Simulation summary

We ran r2SCAN on orthorhombic ScTaO₄ [Pnc2, No. 30] and found that its net spin moment is 0.00 Bohr magnetons per atom.
We ran r2SCAN+rVV10 on rhombohedral Cs₂Ca(TeO₃)₂ [R3̄m, No. 166] and found that its net spin moment is 0.00 Bohr magnetons per atom.
We ran r2SCAN on NaRa(CO3)F [P-6] and found that its net spin moment is 0.00 Bohr magnetons per atom.
We ran r2SCAN+rVV10 on rhombohedral KSeCN [R3m, No. 160] and found that its net spin moment is 0.00 Bohr magnetons per atom.
We ran r2SCAN+D4 on HI3O8 [P21/c] and found that its net spin moment is 0.00 Bohr magnetons per atom.
When Ag2HgSnS4 [I-42m] is calculated with r2SCAN, the net spin moment is 0.00 Bohr magnetons per atom.
We ran r2SCAN on MoSBr [F-43m] and found that its net spin moment is 0.00 Bohr magnetons per atom.
We ran r2SCAN on rhombohedral Bi₂TeS₂ [R3m, No. 160] and found that its net spin moment is 0.00 Bohr magnetons per atom.